Calculations on atomic H adsorbate on Al-terminated Al3Ta(110) with a preadsorbed H density of 21.5 per nm² (in-plane cell area 1.4 nm²) with rev-vdW-DF2 (remark: this method missed its lab check on clean surfaces; the layer rearranges into a higher form than its reference, and a lower one may exist; the layer is metastable) yield a formation energy (against H2(g)) of 0.29 eV and a change in adsorption energy from the clean surface (positive if weaker) of 0.22 eV.
With optB88-vdW//rev-vdW-DF2, we obtain for SiHF2* on Ir(100) (remark: the same calculation in rev-vdW-DF2 missed its lab check) a formation energy (against HF(g), SiH4(g) and H2(g)) of -3.97 eV.